First-principles data

GaAgMgCa(110) (space group F4̄3m), film thickness 12.2 Å | PET-OMAD-S (machine-learned potential) | surface energy 0.7 J/m2